vdW-DF-cx predicts that Sr2Ni2Si5Ge (Amm2, no. 38) has a N(E) within ~0.2 eV of EF of 0.317 states/eV per atom.

HSE03 predicts that Mn2CoSn (F-43m, no. 216) (+2.4% strain applied along the [111] axis) has a N(E) within ~0.2 eV of EF of 0.562 states/eV per atom, an electron spin polarization in an energy window around EF of -54.55 %, a largest local magnetic moment (spin contribution) of 4.063 μ_B, a ΔE vs. the undeformed cell of 3.608 meV atom⁻¹ and a uniaxial normal stress (compression negative) of 2.224 GPa.

WC gives NiRh2 (Immm) (on the lattice of IrRh2) a N(E) within ~0.2 eV of EF of 2.052 states/eV per atom, a ⟨vF⟩ of 2.347 10⁵ m/s and a largest local magnetic moment (spin contribution) of 0.000 μ_B.

r2SCAN+SOC predicts that VGe2W3 (P4/mmm, no. 123) has a N(E) within ~0.2 eV of EF of 0.582 states/eV per atom.

r2SCAN predicts that Ti2NP (R3m, no. 160) (at the lattice parameters of Ti2NAs) has a N(E) within ~0.2 eV of EF of 0.149 states/eV per atom, an intraband plasma frequency ωp (isotropic average) of 1.854 eV, an ab-plane unscreened plasma frequency of 1.894 eV, a c-axis unscreened plasma energy of 1.772 eV, a directionally averaged resistivity–mean free path product of 56.05 10⁻¹⁶ Ω m² and a ρλ figure of merit for basal-plane transport of 54.24 10⁻¹⁶ Ω m².

WC gives SrAl4 (I4/mmm, no. 139) (remark: doubtful) a N(E) within ~0.2 eV of EF of 0.403 states/eV per atom.

HSE03 gives Y3GaSe2 (Immm, no. 71) (ε_biax = -1% in the (001) plane) a N(E) within ~0.2 eV of EF of 0.170 states/eV per atom, a ΔE vs. the undeformed cell of 2.173 meV atom⁻¹ and an average of the two in-plane principal stresses (tension taken as positive) of -1.416 GPa.

LAK predicts that ZrAuGa2 (P4/mmm, no. 123) has a N(E) within ~0.2 eV of EF of 0.343 states/eV per atom and a ⟨vF⟩ of 6.751 10⁵ m/s.

HISS+SOC gives InGaAsSb (P4mm, no. 99) (ε_biax = -0.75% in the (001) plane) a N(E) within ~0.2 eV of EF of 0.282 states/eV per atom, a ⟨vF⟩ of 9.760 10⁵ m/s, a ΔE vs. the undeformed cell of 0.959 meV atom⁻¹ and an average of the two in-plane principal stresses (tension taken as positive) of -0.812 GPa.

r2SCAN+SOC predicts that HfNb2Mo5 (I4/mmm) has a N(E) within ~0.2 eV of EF of 0.684 states/eV per atom.

mBEEF predicts that Zr4AsC2S (P-6m2) (on the lattice of Zr4AsN2S) has a N(E) within ~0.2 eV of EF of 0.382 states/eV per atom.

OFR2 gives CdPtSn2O6 (Cmmm) (at 6 GPa) a N(E) within ~0.2 eV of EF of 0.067 states/eV per atom.

PBEsol gives Pd3Au (I4/mmm, no. 139) (ε_biax = -0.75% in the (100) plane) a N(E) within ~0.2 eV of EF of 1.572 states/eV per atom, a ⟨vF⟩ of 2.446 10⁵ m/s, a ΔE vs. the undeformed cell of 0.616 meV atom⁻¹ and an average of the two in-plane principal stresses (tension taken as positive) of -1.028 GPa.

LAK gives PdAgO2 (Pmmm, no. 47) (ε_biax = -1% in the (001) plane) a N(E) within ~0.2 eV of EF of 0.431 states/eV per atom, a ⟨vF⟩ of 3.209 10⁵ m/s, a ΔE vs. the undeformed cell of 1.629 meV atom⁻¹ and an average of the two in-plane principal stresses (tension taken as positive) of -1.523 GPa.

LDA gives CoCN2 (P6_3/mmc, no. 194) a N(E) within ~0.2 eV of EF of 0.345 states/eV per atom.

r2SCAN predicts that ThCr2Si2-type BaRu2As2 has a N(E) within ~0.2 eV of EF of 0.343 states/eV per atom, an intraband plasma frequency ωp (isotropic average) of 2.978 eV, an ab-plane unscreened plasma frequency of 3.258 eV, a c-axis unscreened plasma energy of 2.316 eV, a directionally averaged resistivity–mean free path product of 26.97 10⁻¹⁶ Ω m² and a ρλ figure of merit for basal-plane transport of 23.54 10⁻¹⁶ Ω m².

AM05 gives AgInAu (Ima2, no. 46) a N(E) within ~0.2 eV of EF of 0.269 states/eV per atom.

HSE06 gives ScLaCuGa (F-43m) a N(E) within ~0.2 eV of EF of 0.586 states/eV per atom, a ⟨vF⟩ of 3.402 10⁵ m/s, a Voigt–Reuss–Hill shear modulus of 29.29 GPa, a Hill-averaged Young's modulus of 76.65 GPa, a stiffness matrix element C11 of 104.0 GPa and a stiffness matrix element C12 of 48.00 GPa.

MS2 gives Zr2MoAu (Fm-3m, no. 225) a N(E) within ~0.2 eV of EF of 0.792 states/eV per atom and a ⟨vF⟩ of 4.163 10⁵ m/s.

HSE06 gives La2Zn2Sn (Immm, no. 71) a N(E) within ~0.2 eV of EF of 0.768 states/eV per atom.

r2SCAN+SOC gives FeIr2Cd3 (P4/mmm, no. 123) (remark: not the ground state) a N(E) within ~0.2 eV of EF of 0.395 states/eV per atom, a largest local magnetic moment (spin contribution) of 3.090 μ_B and a highest atom-resolved orbital moment mL in absolute value of 0.090 μ_B.

PBEsol gives Hf2GeN (P6_3/mmc, no. 194) (ε_biax = -2.4% in the (0001) plane) a N(E) within ~0.2 eV of EF of 0.331 states/eV per atom, a ΔE vs. the undeformed cell of 12.66 meV atom⁻¹ and an average of the two in-plane principal stresses (tension taken as positive) of -6.010 GPa.

PBEsol gives Ag3In (Pmm2, no. 25) (remark: doubtful: the k-mesh, or the interpolation on it, may be too coarse) a N(E) within ~0.2 eV of EF of 0.281 states/eV per atom.

HSE06 gives NiCuAs2 (P-3m1, no. 164) a N(E) within ~0.2 eV of EF of 0.264 states/eV per atom, a ⟨vF⟩ of 8.568 10⁵ m/s, a Voigt–Reuss–Hill shear modulus of 25.89 GPa, a Hill-averaged Young's modulus of 72.13 GPa, a stiffness matrix element C11 of 158.0 GPa and a stiffness matrix element C12 of 132.0 GPa.